DFT results

1. ZnAlAsSe (R3m), Sn on As's site: r²SCAN, against HSE06's band edges defect's acceptor level, above the valence-band top 1.08 eV, defect's deepest level, from the nearer band edge 1.08 eV
2. LaC2IO6 (C2/c): evGW0 from r²SCAN least direct gap by evGW0 6.24 eV
3. Cu2Hg3S4 (#14): HSE06 theoretical band gap 1.4 eV
4. BaTl8 (211) (#139): r²SCAN+rVV10 work function 3.4 eV
5. ordered Ga2Te2.5S0.5 (#25): r²SCAN+rVV10 bulk modulus 30 GPa
6. dolomite-type barium titanium borate (#148): DD-r²SCANH with spin-orbit coupling excess of the least direct gap over the band gap by DD-r2SCANH 0.02 eV
7. Sc3InS (#62): r²SCAN (remark: the magnetic order is undecided) net magnetic moment 0.0 μB/atom
8. CuAu-type In0.5Ga0.5As, start: r²SCAN: G₀W₀@r²SCAN least direct gap by G0W0 from r2SCAN 0.65 eV, excess of the least direct gap over the band gap by G0W0 from r2SCAN 0.00 eV; vs measured: In0.5Ga0.5As (alloy, F-43m): band gap 0.75 eV
9. Li17RhTa18O36 (#164): r²SCAN density 9.68 g/cm³, energy above competing phases 82 meV/atom, cohesive energy 6.35 eV/atom
10. Zn2InPN4 (#31): a calculation of effective masses (r²SCAN on HSE06's structure, without spin-orbit coupling) density-of-states mass of the electrons 0.27 mₑ, density-of-states mass of the holes 1.87 mₑ, mean hole mass 1.19 mₑ, electrons' least distance to the next band, among the states near their edge 1.78 eV, electron mass in the lightest direction 0.25 mₑ, electron mass in the heaviest direction 0.31 mₑ
11. Sc2CoAl4Ge2 (I4/mmm): r²SCAN volume 17 Å³/atom
12. NaZr2Cl6F2 (#71): r²SCAN+rVV10 formation energy -2.5 eV/atom
13. SmCuO2 (#166): r²SCAN density 6.18 g/cm³, energy above competing phases 34 meV/atom
14. pyrochlore Lu2Ti2O7 (Fd-3m): r²SCAN+U net magnetic moment 0.0 μB/atom
15. La3P2Se (#164): r²SCAN volume 28 Å³/atom
16. Ta2Ge (101) (#62): r²SCAN work function 4.2 eV
17. VTeSe (R3m): r²SCAN+rVV10 barrier to sliding 2.39 meV/Å², barrier to sliding, at the harder gap if there are two 2.39 meV/Å²
18. ZnBeSe2 (#115): r²SCAN+rVV10 net magnetic moment 0.0 μB/atom
19. Zn3WN4 (010) (#31): r²SCAN surface energy 1.0 J/m2
20. Hf5TaN3 (#12): r²SCAN net magnetic moment 0.0 μB/atom
21. AgZnGaSe3 (#21): derived from HSE06, and from the study of doping limits (r²SCAN+rVV10, against HSE06's band edges) span between the two doping limits 0.58 eV
22. Y3Ga5O12 (yttrium gallium garnet) (#230), Na interstitial defect: the study of a defect (r²SCAN, against HSE06's band edges, with one trapped carrier's self-interaction removed) defect's formation energy in mid-gap, under the growth that favours it 2.18 eV, interstitial's formation energy in mid-gap, from its element 1.23 eV
23. ordered Rb0.5Li0.5NdMo2O8 (#15): r²SCAN density 5.00 g/cm³, energy above competing phases -4 meV/atom
24. Gd2MoO6 (#15): r²SCAN (remark: the magnetic order is undecided) largest atomic moment 6.85 μB, magnetisation 0.00 T, lead of parallel spins over the best other order -2 meV per magnetic atom